DFT results

According to DFT (r2SCAN), LaO$_{9}$V$_{3}$ in P2$_{1}$/m has a D$_{calc}$ of 4.19 g/cc, a formation energy with respect to competing phases of 14 meV/atom and an energy of cohesion of 6.18 eV per atom.
According to DFT (r2SCAN), Li$_{2}$O$_{13}$Si$_{5}$Sr$_{2}$ in P$\bar{1}$ has a D$_{calc}$ of 3.12 g/cc, a formation energy with respect to competing phases of 24 meV/atom and an energy of cohesion of 6.08 eV per atom.
At the r²SCAN+rVV10 level, GeK$_{2}$P$_{4}$Zn$_{3}$ in Cm shows a D$_{calc}$ of 3.63 g/cc, an energy of cohesion of 2.94 eV per atom and a DOS(E$_{F}$) of 0.046 per eV per atom.
According to DFT (r2SCAN), Ge$_{2}$Sr in P$\bar{3}$m1 has a D$_{calc}$ of 5.07 g/cc, a formation energy with respect to competing phases of -47 meV/atom and a DOS(E$_{F}$) of 0.09 per eV per atom.
According to DFT (r2SCAN), In$_{4}$NiSr in Cmcm has a D$_{calc}$ of 7.13 g/cc, a formation energy with respect to competing phases of 16 meV/atom, an energy of cohesion of 3.07 eV per atom and a DOS(E$_{F}$) of 0.37 per eV per atom.
According to DFT (r2SCAN), AlPRb in C2/m has a D$_{calc}$ of 3.07 g/cc, a formation energy with respect to competing phases of 58 meV/atom and an energy of cohesion of 3.16 eV per atom.
According to r²SCAN+rVV10, CaMgP$_{2}$Sr in Cmc2$_{1}$ has a D$_{calc}$ of 2.89 g/cc, a formation energy with respect to competing phases of -20 meV/atom and an energy of cohesion of 3.89 eV per atom.
According to DFT (r2SCAN), V2BC in Cmcm has a D$_{calc}$ of 5.69 g/cc, a formation energy with respect to competing phases of 46 meV/atom, an energy of cohesion of 6.51 eV per atom and a DOS(E$_{F}$) of 0.49 per eV per atom.
According to r²SCAN+U+rVV10, AgCr$_{3}$O$_{8}$ in C2/m has a D$_{calc}$ of 4.19 g/cc and a formation energy with respect to competing phases of 6 meV/atom.
According to DFT (r2SCAN), cubic LaAlO3 in Pm-3m has a D$_{calc}$ of 6.54 g/cc, a formation energy with respect to competing phases of -67 meV/atom and an energy of cohesion of 6.82 eV per atom. When LaAlO3 (pseudocubic perovskite, R-3c) is measured, the density is 6.51 g/cm³ (single crystal, 298 K).
According to DFT (r2SCAN), CsCuO in I4/mmm has a D$_{calc}$ of 4.80 g/cc, a formation energy with respect to competing phases of -52 meV/atom and an energy of cohesion of 3.53 eV per atom.
According to r²SCAN+rVV10, K$_{2}$Se$_{4}$W in Pnma has a D$_{calc}$ of 4.45 g/cc, a formation energy with respect to competing phases of -48 meV/atom and an energy of cohesion of 3.95 eV per atom.
At the DFT (r2SCAN) level, Al$_{4}$Au$_{3}$GeLa$_{2}$ in P4mm shows a D$_{calc}$ of 8.39 g/cc, a formation energy with respect to competing phases of -4 meV/atom, an energy of cohesion of 4.43 eV per atom and a DOS(E$_{F}$) of 0.38 per eV per atom.
At the DFT (r2SCAN) level, In$_{5}$Zn in I4/mcm shows a D$_{calc}$ of 7.13 g/cc, an energy of cohesion of 2.22 eV per atom and a DOS(E$_{F}$) of 0.40 per eV per atom.
At the DFT (r2SCAN) level, OSc$_{3}$Sn in P4/mbm shows a D$_{calc}$ of 5.07 g/cc, a formation energy with respect to competing phases of 62 meV/atom, an energy of cohesion of 5.25 eV per atom and a DOS(E$_{F}$) of 0.61 per eV per atom.
At the DFT (r2SCAN) level, NbPd$_{12}$Sc$_{3}$ in Im$\bar{3}$m shows a D$_{calc}$ of 10.05 g/cc, a formation energy with respect to competing phases of -11 meV/atom, an energy of cohesion of 5.02 eV per atom and a DOS(E$_{F}$) of 0.21 per eV per atom.
At the DFT (r2SCAN) level, CaPd2Al in P63/mmc shows a D$_{calc}$ of 5.97 g/cc, a formation energy with respect to competing phases of 50 meV/atom, an energy of cohesion of 4.27 eV per atom and a DOS(E$_{F}$) of 0.39 per eV per atom.
According to DFT (r2SCAN), AgInMgSe$_{3}$ in Cm has a D$_{calc}$ of 4.88 g/cc, a formation energy with respect to competing phases of 19 meV/atom and an energy of cohesion of 3.26 eV per atom.
According to r²SCAN+U, Ba2CoO4 in P21/c has a D$_{calc}$ of 5.56 g/cc and a formation energy with respect to competing phases of -19 meV/atom.
At the DFT (r2SCAN) level, Pt$_{3}$SiSr$_{3}$ in Pmmn shows a D$_{calc}$ of 7.86 g/cc, a formation energy with respect to competing phases of 90 meV/atom, an energy of cohesion of 4.77 eV per atom and a DOS(E$_{F}$) of 0.37 per eV per atom.
According to DFT (r2SCAN), Ag2MgSiSe3S in Pc has a D$_{calc}$ of 4.59 g/cc, a formation energy with respect to competing phases of 24 meV/atom and an energy of cohesion of 3.50 eV per atom.
At the r²SCAN+U level, Fe$_{2}$Ge$_{3}$Mn$_{3}$O$_{12}$ garnet shows a D$_{calc}$ of 5.14 g/cc and a formation energy with respect to competing phases of 16 meV/atom.
According to r²SCAN+rVV10, BiCdNa in Pnma has a D$_{calc}$ of 6.78 g/cc, a formation energy with respect to competing phases of 14 meV/atom, an energy of cohesion of 1.99 eV per atom and a DOS(E$_{F}$) of 0.03 per eV per atom.
According to DFT (r2SCAN), Ag$_{2}$AuHf$_{2}$ in Cmcm has a D$_{calc}$ of 13.67 g/cc, a formation energy with respect to competing phases of 111 meV/atom, an energy of cohesion of 4.55 eV per atom and a DOS(E$_{F}$) of 0.31 per eV per atom.
According to DFT-PBEsol, In$_{7}$Pt$_{3}$ in Im$\bar{3}$m has a D$_{calc}$ of 10.94 g/cc, a formation energy with respect to competing phases of -12 meV/atom and a DOS(E$_{F}$) of 0.21 per eV per atom.
At the DFT (r2SCAN) level, As$_{3}$Mo$_{2}$P in Cm shows a D$_{calc}$ of 7.59 g/cc, a formation energy with respect to competing phases of 39 meV/atom, an energy of cohesion of 4.21 eV per atom and a DOS(E$_{F}$) of 0.26 per eV per atom.
At the DFT (r2SCAN) level, HfTiW4 in F-43m shows a D$_{calc}$ of 15.04 g/cc, a formation energy with respect to competing phases of 61 meV/atom, an energy of cohesion of 7.21 eV per atom and a DOS(E$_{F}$) of 0.36 per eV per atom.
At the r²SCAN+U level, Co$_{2}$(CO$_{3}$)(OH)$_{2}$ in P2$_{1}$/c shows a D$_{calc}$ of 3.96 g/cc and a formation energy with respect to competing phases of -11 meV/atom.
At the DFT (r2SCAN) level, Ga$_{4}$GeSb$_{2}$Te in I$\bar{4}$2m shows a D$_{calc}$ of 5.42 g/cc, a formation energy with respect to competing phases of 5 meV/atom and an energy of cohesion of 3.06 eV per atom.
At the DFT (r2SCAN) level, cubic BZr shows a D$_{calc}$ of 5.72 g/cc, an energy of cohesion of 6.38 eV per atom and a DOS(E$_{F}$) of 0.552 per eV per atom. As measured, it has a density of 6.5 g/cm³ (NaCl type).
According to r²SCAN+rVV10, AgBF$_{4}$ in Pnma has a D$_{calc}$ of 4.72 g/cc, a formation energy with respect to competing phases of -121 meV/atom and an energy of cohesion of 4.71 eV per atom.
According to DFT (r2SCAN), CsScO2 in Fd-3m has a D$_{calc}$ of 3.81 g/cc, a formation energy with respect to competing phases of 65 meV/atom and an energy of cohesion of 5.45 eV per atom.